DFT results

[DFT-PBE] AgF6K2Ti (Fm-3m, #225) (remark: doubtful: the cells may be in different spin or electronic states, so their differences needn't come from the stated change): energy of formation = -2.6 eV/atom
[LAK] CGe3Si3Sn (Cm, #8) (remark: doubtful: it includes the strain energy of another functional's geometry): energy of formation = 0.2 eV/atom
[optB88-vdW] Ba2O6TiZr (Fm-3m, #225): energy of formation = -3.7 eV/atom
[DFT-PBE] Ge2Ni3PtSi2 (Pm, #6): energy of formation = -0.4 eV/atom
[PET-MAD-S 1.6+D3(BJ) (machine-learned potential)] AsBrPbSr (Pmm2, #25): energy of formation = -1.0 eV/atom
[PET-MAD-S 1.6 (machine-learned potential)] HgMgNa2 (P6_3/mmc, #194): energy of formation = -0.1 eV/atom
[DFT (LDA)] AlB2N3 (C2/m) (remark: doubtful: it includes the strain energy of another functional's geometry): energy of formation = -1.2 eV/atom
[MACE-MPA-0 (machine-learned potential)] As2Ba2Sn (Cmc2_1, #36): energy of formation = -0.9 eV/atom
[DFT-PBE] CsLiCaF4 (P4/mmm): energy of formation = -3.0 eV/atom
[DFT (LDA)] CoFe7 (Im-3m, #229): energy of formation = 0.0 eV/atom
[DFT-r2SCAN] K5AgTe3 (P-62m): energy of formation = -1.0 eV/atom
[DFT-PBE] ZrGeTe4 (Cmc21): energy of formation = -0.5 eV/atom
[DFT-PBEsol] NbSb2Ta (Pc, #7): energy of formation = -0.1 eV/atom
[DFT-PBE] MgCdSn2O6 (R3): energy of formation = -1.8 eV/atom
[DFT-PBE] ZrPtS4 (P2/m) (remark: doubtful: it includes the strain energy of another functional's geometry): energy of formation = -1.0 eV/atom
[DFT-PBEsol] SrSnO3 (P63/mmc): energy of formation = -2.0 eV/atom
[PET-OMat-S (machine-learned potential)] Al7BaGeSr (P4mm, #99): energy of formation = -0.3 eV/atom
[DFT-PBE] Mg2Zn2S3Se (P1), P1 order with 67% unlike pairs (remark: doubtful: it relaxed to a cell whose proportions differ from the given one's by over 8%): energy of formation = -1.1 eV/atom
[SevenNet-l3i5 (machine-learned potential)] MoP4Ta2W (P3m1, #156): energy of formation = -0.8 eV/atom
[DFT-r2SCAN] rutile O2Ti (P4_2/mnm, #136) (remark: doubtful: it includes the strain energy of another functional's geometry): energy of formation = -3.4 eV/atom; vs measured: formation enthalpy -945 kJ/mol (rutile, 298 K)
[DFT-r2SCAN] Al3As2Ga3Sb4 (Pmm2, #25): energy of formation = -0.3 eV/atom
[DFT-PBEsol] Ge2LaO8Ta (I-4m2, #119): energy of formation = -2.3 eV/atom
[DFT-PBEsol] Au2CaS4Zr (Pc, #7): energy of formation = -1.0 eV/atom
[DFT-PBE] Fe6Sn6Tm (P6/mmm, #191): energy of formation = -0.1 eV/atom
[DFT-r2SCAN] half-Heusler FeSbTa (F-43m, #216): energy of formation = -0.2 eV/atom
[DFT-PBEsol] Cl4LiV (I4_1md, #109): energy of formation = -1.4 eV/atom
[PET-OMAD-S (machine-learned potential)] In3NP2 (Cmc2_1, #36): energy of formation = -0.1 eV/atom
[SCAN] MoS2Se2W (P3m1, #156) (remark: doubtful: it includes the strain energy of another functional's geometry): energy of formation = -0.7 eV/atom
[DFT-PBE] Mg3PCl3 (Pm-3m) (remark: doubtful: it includes the strain energy of another functional's geometry): energy of formation = -1.4 eV/atom
[PET-OMat-S (machine-learned potential)] GeMn6Sn (P4/mmm, #123) (remark: not the ground state): energy of formation = 0.0 eV/atom
[DFT-r2SCAN] Se4SnTa, 2D form: energy of formation = -0.6 eV/atom
[DFT-r2SCAN] BMnV (Fmmm, #69) (remark: doubtful: it includes the strain energy of another functional's geometry): energy of formation = -0.4 eV/atom